When the gas-phase reaction HfEt4 → HfHEt3 + C2H4 is calculated with transition-state theory on ωB97M-V//PBE0-D3(BJ) (remark: not checked against measurements; the saddle lies below the separated products), the base-10 logarithm of the high-pressure limiting rate constant (in s⁻¹) at 200 °C is -0.5, the base-10 logarithm of the high-pressure limiting rate constant (in s⁻¹) at 300 °C is 1.7 and the base-10 logarithm of the high-pressure limiting rate constant (in s⁻¹) at 400 °C is 3.3.
When the reaction MoO2(acac)2 → MoO(acac)2* + O* (MoO2(acac)2 = bis(acetylacetonato)dioxomolybdenum) at a full inhibitor layer of bis(dimethylamino)dimethylsilane (bound by SiMe2(NMe2)2 → SiC6H17N2* + ½ H2; 2.0 per nm²) on clean Mo(110) surface (surface cell area 1.54 nm², p = 10 Pa) is calculated with transition-state theory on rev-vdW-DF2//r2SCAN+rVV10 (remark: not checked against measurements; from a constrained structure, not a true saddle; the adsorbed precursor is ionized, so this holds only at about one per cell; the inhibitors move aside, over an unknown barrier; the product can fall back, so it assumes a further step that takes 1 s; the rate leaves out the wait in a deeper state, so may be far too fast; the top may be a constrained point on the way into the layer; with estimated vibrations), the log10 of the site-normalized net reaction rate in s⁻¹ at 150 °C, with competing channels neglected is -9.6, the log10 of the site-normalized net reaction rate in s⁻¹ at 250 °C, with competing channels neglected is -11.3 and the log10 of the site-normalized net reaction rate in s⁻¹ at 350 °C, with competing channels neglected is -12.5.
When epitaxial Ag strained to the in-plane lattice of Pd(110) (2 ML) is calculated with r2SCAN+rVV10 (remark: the program warned about an electronic state; the slab's magnetism may be an artefact), the WF is 4.20 eV, the closest film–substrate contact to Pd, first film layer is 2.79 angstrom, the Bader charge per atom in the first layer is 0.07 e, the size of the outermost atomic layer's Hirshfeld spin moment, per atom is 0.01 Bohr magnetons and the d-band center (εd) of the topmost layer relative to EF is -4.23 eV.
We ran DD-RSH-CAM on Ni substituting for Si in zinc blende Ge₀.₅Si₀.₅ (remark: this method missed its lab check on levels) and found that its ZPL (e⁻ capture at q = 0) is 0.62 eV, its dFC (electron capture, initial charge state 0) is 0.22 eV, its mean phonon energy Eph for capture of an electron by the 0 charge state is 23 meV, its HR factor S, lower limit (e⁻ capture, charge state 0) is 9.3, its classical barrier for electron capture by multiphonon emission at a center of charge 0 is 0.19 eV and its PL band maximum ħω_max for radiative capture of a CBM electron in charge state 0 is 0.41 eV.
When F occupying the oxygen site in amorphous 2:1:1 In-Ga-Zn oxide (O site, pre-defect bonds 1.83/1.88 Å to Ga and 2.12 Å to In, EF = EC, vs. ½F₂ and ½O₂) is calculated with r2SCAN (remark: a learned potential made the glass; not checked against measurements; one site in one model), the formation energy at charge +1 is -0.68 eV.
We ran optB88-vdW//rev-vdW-DF2 on CH₃CHOH* → CH₂CHOH* + H* on W(110) (remark: the same calculation in rev-vdW-DF2 missed its lab check) and found that its energy barrier for the surface reaction from the adsorbed initial state is 0.47 eV.
We ran r2SCAN with HSE06 band edges on interstitial Pt in B-Ta₂O₅ [C2/c] (best-case growth conditions for incorporation, μ_Pt = 0 eV with the elemental standard state as zero) (remark: a lower state may be missing; an unsure finite-size correction; not checked against measurements) and found that its defect formation energy ΔHD,q (q = +5, EF = EV) is -7.86 eV, its defect formation energy ΔHD,q (q = +4, EF = EV) is -7.27 eV and its energy of defect formation with the Fermi level at the gap centre is 2.21 eV.
We ran DLPNO-CCSD(T)/CBS//B3LYP-D4 plus ωB97M-V/SMD solvation on the rupture of the Si–F bond in Si(OH)F₂-F by hydrolysis in aqueous medium with HF as promoter (1 M etchant, 3 more waters treated explicitly, associative channel) (remark: this method missed its lab check) and found that its overall free-energy barrier ΔG‡ (25 °C, largest climb from the reactants or any earlier minimum, even an off-pathway one) is 73.5 kJ/mol and its log₁₀(k_TST/s⁻¹) per bond (25 °C, [etchant] = 1 M) is -0.1.
When the I1 stacking fault on (0001) in Si [P6₃/mmc] (spacing between periodic images d = 48 Å) is calculated with TASK on r2SCAN geometries (remark: not checked against measurements; a shift away from the gap comes only from the repetition), the computed band-gap shrinkage is -0.014 eV, the valence band maximum relative to that of the perfect crystal is -0.014 eV and the E_CBM − E_CBM(perfect crystal) is 0.000 eV.
We ran HSE06 on N vacancy close to the Si(001)/Si₃N₄ interface (d = 0.3 Å from interface 1 into a-Si₃N₄, local coordination 3 × Si) (remark: one site in one model; shallow levels aren't counted; a nearby site is lower; a lower state of another sort isn't counted; the carrier is trapped on other atoms nearby; the defect moves or rebonds away from this site) and found that its equilibrium charge state at EF = E_VBM of Si is 1 e and its most stable charge state for a Fermi level at the Si conduction-band edge is -1 e.
We ran r2SCAN + harmonic transition-state theory on H interstitial migration in TaN [P-62m] ((001) in-plane diffusion, the slowest direction, tunnelling not included) (remark: not checked against measurements) and found that its common logarithm of the diffusion constant in m² s⁻¹ at 100 °C is -48.4, its common logarithm of the diffusion constant in m² s⁻¹ at 400 °C is -29.5, its common logarithm of the diffusion constant in m² s⁻¹ at 800 °C is -20.7, its diffusion activation energy Q (from the slope of the Arrhenius plot at 400 °C) is 3.15 eV and its log10 D0 (D0 in m²/s, T = 400 °C) is -5.9.
We ran LAK + Boltzmann transport with a constant mean free path on Ni₃Sb [Pmmn] (relaxed using the r2SCAN functional, a the shortest axis and b the longest) (remark: the same calculation in r2SCAN missed its lab check) and found that its 295 K ordinary Hall coeff. (low field, B along a, − for electrons, + for holes) is 0.873 ×10⁻¹⁰ m³/C, its low-field ordinary Hall constant at 295 K for a field applied along the b direction (positive if hole-like) is -0.488 ×10⁻¹⁰ m³/C, its ordinary Hall coefficient R0 in the low-field limit (T = 295 K, H ∥ c, negative for electrons) is 0.186 ×10⁻¹⁰ m³/C and its orientationally averaged weak-field ordinary Hall coefficient at 295 K is 0.190 ×10⁻¹⁰ m³/C.
When B substituting for Ti in cubic TiSrO₃ is calculated with DD-RSH-CAM (remark: this method missed its lab check), the transition level ε(3+/1−) measured from the VBM is 1.52 eV and the transition level ε(3+/1−) measured down from the CBM is 2.75 eV.
When an O vacancy paired with an O vacancy in rutile GeO₂ (energetically preferred configuration in each charge state) is calculated with DD-r2SCAN (remark: the supercell may bias an open shell's anisotropy; not checked against measurements), the lowest of the three principal elastic dipole components, charge +1, Fermi level pinned to the VBM (positive = lattice dilation) is -8.1 eV, the middle principal elastic dipole moment at charge +1, Fermi level at VBM (sign convention: positive expands the crystal) is 8.6 eV and the most positive principal value of the elastic dipole tensor for charge state +1, Fermi level pinned at the VBM (positive for an expansive defect) is 12.2 eV.
We ran LAK + Boltzmann transport with a constant mean free path on Pd5Ga3 [Pbam] (r2SCAN structure, axes c < a < b) (remark: not checked against measurements) and found that its orbital magnetoresistance with the field perpendicular to the current (three-axis average, field × mean free path = 100 T nm) is 2.5 %, its orbital magnetoresistance with the field perpendicular to the current (three-axis average, field × mean free path = 1000 T nm) is 53 %, its orbital contribution to the longitudinal magnetoresistance at Bλ = 100 T nm, averaged over x, y and z is 1.6 % and its orbital contribution to the longitudinal magnetoresistance at Bλ = 1000 T nm, averaged over x, y and z is 24 %.
When interstitial H in amorphous In-Ga-Zn oxide (In:Ga:Zn = 1:1:2) (mean over 7 sites with 2 Zn around the site) is calculated with HSE06 (remark: a learned potential made the glass; probably too shallow; leaves out levels buried in the valence band), the occupied Kohn-Sham level of H relative to the CBM, charge state -1 is -1.95 eV.
When cleavage of the SiFBr₂–Cl bond in gas-phase SiFClBr₂ is calculated with PBE0-D3(BJ)//ωB97X-D3(BJ) (remark: not checked against measurements), the 0 K bond dissociation energy is 4.56 eV.
We ran r2SCAN+rVV10//rev-vdW-DF2 on the splitting of CH₃NH* into CH₃* and NH* on the scandium/silicon-terminated (010) face of ScSi (c the shortest axis, b the longest) (remark: the same calculation in rev-vdW-DF2 missed its lab check) and found that its energy barrier for the surface reaction from the adsorbed initial state is 1.97 eV.
When the gas-phase dissociative ionization e⁻ + NbCl4(NHMe) → NbCl3(NHMe) + Cl⁺ + 2 e⁻ is calculated with B2GP-PLYP-D3(BJ)//ωB97X-D3(BJ) (remark: not checked against measurements), the thermochemical reaction threshold ΔE(0 K) is 16.04 eV.
We ran LAK on r2SCAN geometries on an O atom (bonded to 3 Ga; 3.15 Å from the defect) at interstitial H (charge -1; as H on metal; nearest metals Zn at 1.7 Å, In at 1.9 Å, Ga at 2.9 Å, In at 3.1 Å and Ga at 3.5 Å) in amorphous phase of InGaZnO₄ (270 K/ps quench) (remark: such values missed their lab check; a learned potential made the glass; usually not the lowest form at this charge; includes a lasting rearrangement of the glass) and found that its C_Q(¹⁷O) is 5.01 MHz.
We ran HSE06 on r2SCAN geometries on a Zn atom (bonded to 4 O; 3.68 Å from the defect) at an O vacancy (charge +2; the missing O was bonded to 1 Ga and 3 Zn; nearest metals Ga at 2.1 Å, Zn at 2.2 Å, Zn at 2.3 Å, Zn at 2.7 Å and Zn at 3.2 Å) in amorphous phase of In-Ga-Zn-O with 2:1:2 cation stoichiometry (remark: such values missed their lab check; a learned potential made the glass; includes a lasting rearrangement of the glass) and found that its ⁶⁷Zn quadrupole coupling constant (C_Q) is -15.5 MHz.
When an isolated pair of neutral Kr and Tc atoms (lowest electronic state found, the interaction energy over the bare nuclei's repulsion) is calculated with scalar-relativistic r2SCAN (remark: not checked against measurements; r2SCAN's free Tc atom has a configuration that isn't the lowest in CCSD(T)), the screening function at an interatomic distance of 2.8 Å is 2.31e-05 and the screening function at an interatomic distance of 3 Å is 1.06e-05.
When a Mg atom (bonded to 6 C, and to 3 Rh of the surface) of intact adsorbed MgCp2 on clean Rh(111) surface (θ = 1.01 nm⁻²) is calculated with PBEsol ΔSCF on r2SCAN+rVV10 geometries (remark: not checked against measurements; partly dissociated, with a bond stretched by over 18%; at best metastable, as a reacted form is lower), the core-level Mg 2p3/2 binding-energy shift (relative to Mg bonded to 10 C in gaseous MgCp2, after adding the adsorbate-free surface's work function) is -1.44 eV.
When an isolated H⁰–Ga⁰ atom pair (lowest state found, impact parameter b = 0, vs. Ecm) is calculated with scalar-relativistic Hartree-Fock (remark: not checked against measurements), the apsis of the collision at 1 eV is 1.148 angstrom, the apsis of the collision at 3 eV is 1.055 angstrom, the apsis of the collision at 10 eV is 0.878 angstrom, the apsis of the collision at 30 eV is 0.662 angstrom, the apsis of the collision at 100 eV is 0.4354 angstrom and the apsis of the collision at 300 eV is 0.286 angstrom.
When a slab model of the tetragonal ZrO₂ (112) surface (P42/nmc, free-standing, 8 cation layers) (orientation given for a 3.6 × 3.6 × 5.2 Å bulk cell, each surface carrying 4 adsorbed H₂O per 37 Å²) is calculated with PBEsol on r2SCAN+rVV10 geometries (remark: not checked against measurements; it may have no barrier to the lower form; sensitive to the arrangement of H; only metastable), the absolute vacuum-level difference between the two surfaces is 0.01 eV.
When a lone Ru adatom on stepped Cu(111) at the B step (triangular microfacet) is calculated with transition-state theory on RPBE with r2SCAN+rVV10's prefactor (remark: the same calculation in r2SCAN+rVV10 missed its lab check on barriers; the adatom is metastable, as it's lower once it enters or rearranges the surface; the prefactor is assumed, and may be tenfold off; only a scale, as the barrier is under 3 kT), the exchange-mediated step-descent rate per path, 25 °C is 1e+12 s⁻¹, the exchange-mediated step-descent rate per path, 100 °C is 1.1e+12 s⁻¹, the exchange-mediated step-descent rate per path, 250 °C is 1.1e+12 s⁻¹ and the exchange-mediated step-descent rate per path, 400 °C is 1.2e+12 s⁻¹.
We ran rev-vdW-DF2//r2SCAN+rVV10 on AlMe3 adsorbed on fluorinated bixbyite In2O3(111), with 10.1 F per nm² (coverage 0.56 per nm², intact) (remark: not checked against measurements; partly dissociated, with a bond stretched by over 18%; one of several forms of this termination; counts from the monomer, though the vapour can be largely dimers; at best metastable, as a reacted form is lower in r2SCAN+rVV10) and found that its adsorbate binding energy Eb (more negative = stronger binding) is -1.98 eV.
When the aqueous cleavage of the Sn-O bond of Sn(CH3)(OH)2-OSn(OH)2CH3 (a cluster model of a tin-oxo resist) by OH⁻ (3 further explicit waters, etchant at 1 mol/L, hydrolysis) is calculated with r2SCAN-D4/SMD//B3LYP-D4 (remark: this method missed its lab check; no saddle was found, so a constrained structure stands in for it; includes the metal's uptake of water; the metal may hold too few waters; forms with a further bridge, which can be much lower, were left out), the ΔG‡ (Sn–O cleavage, 25 °C, vs. separated reactants) is -30.5 kJ/mol.
We ran r2SCAN+rVV10 on rescaled rev-vdW-DF2 geometries on Cl absorbed interstitially just under the Al-terminated RuAl(100) surface (1.4 Cl/nm², most stable site at a depth of 2.15–4.3 Å) (remark: the same calculation in rev-vdW-DF2 missed its lab check on pure metals) and found that its E_abs of Cl (gas ref. HCl − 0.5 H₂, exothermic negative) is 5.61 eV and its E − E(Cl on surface) is 7.63 eV.
We ran ωB97M-V//ωB97X-D3(BJ) on the gas-phase dissociative electron attachment e⁻ + Cp → C5H4⁻ (SMILES [C]1C=CC=C1) + H (parent molecule: cyclopentadienyl radical) (remark: not checked against measurements) and found that its thermochemical reaction threshold ΔE(0 K) is 3.13 eV.
We ran rev-vdW-DF2 with HSE06 band edges on interstitial Ag in wurtzite ZnO [P6₃mc] (chemical potentials referenced to the elemental phases) (remark: a lower state may be missing; not checked against measurements) and found that its energy of defect formation with the Fermi level at the gap centre is 3.18 eV and its favored charge state for the Fermi level at the gap center is 1 e.
When AlMe3 adsorbed on TiN(111), with a full layer of O in the places of the next N, and H on one O in three (non-dissociative adsorption, θ = 1.08 nm⁻²) is calculated with r2SCAN+rVV10 (remark: an idealized termination), the shortest Al-O bond length between adsorbate and surface is 1.91 angstrom and the largest change in Al–C bond distance upon adsorption is 0.041 angstrom.